DFT results

crystal & symmetry & system & theory & remark & result \\
\hline
InGaAl₈As₁₀ (indium gallium aluminum arsenide) & Cm, #8 & -2% isotropic strain within the (100) plane & DFT (PBE) & - & a 21.44 angstrom; unit-cell edge length b 4.012 angstrom; lattice constant c 11.30 angstrom; mass density 4.070 g/cm³; mean nearest-neighbor separation 2.463 angstrom; shortest As–X distance (X in the first shell) 2.446 angstrom \\
Ti-Nb-Ru compound TiNbRu₂ & P4/mmm, #123 & - & DFT (PBEsol) & - & atomic volume 14.8 A^3/atom \\
CuAlTe₂ (copper aluminum telluride) & Amm2, #38 & - & DFT-LDA & - & formation energy from the elements -0.08 eV atom⁻¹ \\
AlB2-type YB2 & P6/mmm & - & DFT (PBEsol) & - & DOS within ~0.2 eV of EF 0.330 states/eV per atom; mean carrier speed at the Fermi energy 6.014 10⁵ m/s \\
breithauptite (NiSb) & - & -1.5% isotropic strain within the (0001) plane & DFT (PBE) & - & lattice strain perpendicular to the (0001) planes 1.293 % \\
YInAl2O6 & P-3m1 & on the lattice of ScInAl2O6 & DFT (PBEsol) & - & mean nearest-neighbor separation 1.907 angstrom; ⟨dNN⟩ (Y site, 6-fold coordination) 2.179 angstrom \\
Al₄SSe₃ & P3m1, #156 & - & PBE+D3(BJ) & - & formation energy from the elements -0.71 eV atom⁻¹ \\
Na-Mg-Nd-Hg compound NaMgNdHg & F4̄3m, #216 & - & DFT (PBEsol) & not the ground state & net magnetic moment μ 1.03 μ_B/atom \\
WVO₄ (tungsten vanadium oxide) & Cmmm, #65 & - & DFT (PBEsol) & not the ground state & formation energy from the elements -2.24 eV atom⁻¹ \\
Cd₂GeO₆Sn & R3, #146 & - & MACE-MPA-0 (machine-learned potential) & - & stiffness matrix element C44 24.78 GPa; Poisson's ratio (Hill) 0.353; longitudinal wave speed cL in a polycrystal 5.338 km/s; vt (polycrystal) 2.544 km/s; Debye temperature from elastic wave velocities 365.2 K \\
Cs4Fe2O5 & C2/c & - & PBE+U & - & a 7.593 angstrom; unit-cell edge length b 18.42 angstrom; lattice constant c 7.782 angstrom; β (conventional cell) 106.8 degrees \\
Mo₃Fe₃Ga₂C₂ (molybdenum iron gallium carbide) & P4̄m2, #115 & - & DFT (PBE) & - & formation energy from the elements 0.03 eV atom⁻¹ \\
GeZrO4 & Pmmn & - & HSE06@PBE & - & calculated energy gap 2.79 eV \\
BaNbMnP₂ (barium niobium manganese phosphide) & I4̄m2, #119 & - & DFT (PBEsol) & - & atomic volume 20.1 A^3/atom \\
GdCuInO₄ (gadolinium copper indium oxide) & I4mm, #107 & at p = 2 GPa & DFT (PBEsol) & - & net magnetic moment μ 1.00 μ_B/atom \\
Sr₂ZrTiO₆ (strontium zirconium titanium oxide) & Pmm2, #25 & - & DFT (PBEsol) & - & atomic volume 13.1 A^3/atom \\
Hg₃S₂Te & I4̄m2, #119 & - & r2SCAN+D3(BJ) & - & atomic volume 28.5 A^3/atom \\
CdHgZn₂Te₄ (cadmium mercury zinc telluride) & I4̄, #82 & uniaxial strain ε = +0.75% along [110] & DFT (PBEsol) & - & atomic volume 31.0 A^3/atom \\
Br₈Ca₅Cl₂ & P4/n, #85 & - & DFT (PBEsol) & - & Hill-averaged shear modulus GH 16.42 GPa; VRH-averaged elastic modulus E 42.29 GPa; stiffness matrix element C11 63.34 GPa; stiffness matrix element C12 24.80 GPa; stiffness matrix element C13 18.86 GPa \\
In₄GaAl₂P₇ (indium gallium aluminum phosphide) & R3m, #160 & uniaxial strain ε = -3% along [112̄0] & DFT (PBE) & - & harmonic mean of the directional hole effective masses 0.202 m0; strain energy 6.934 meV atom⁻¹; axial stress under uniaxial loading (tensile positive) -3.097 GPa \\
Cs2CoSe2 & Ibam & +1.6% biaxial strain in the (100) plane & DFT (PBEsol) & not the ground state & largest single-site spin moment (m_max) 2.134 μ_B; strain energy 2.215 meV atom⁻¹; avg. in-plane stress (+ = tension) 0.647 GPa \\
MoReTe₄ (molybdenum rhenium telluride) & P6̄m2, #187 & - & rVV10 & - & a 3.662 angstrom; lattice constant c 13.86 angstrom; mass density 8.175 g/cm³; mean nearest-neighbor separation 2.753 angstrom; shortest Te–X distance (X in the first shell) 2.728 angstrom; largest Te–ligand distance in the first coordination shell 2.777 angstrom \\
Dy2Ni3B6 & Cmmm & - & DFT (PBE) & - & formation energy from the elements -0.57 eV atom⁻¹ \\
As₃In₅P₂ & R3m, #160 & - & DFT (PBEsol) & - & atomic volume 27.1 A^3/atom \\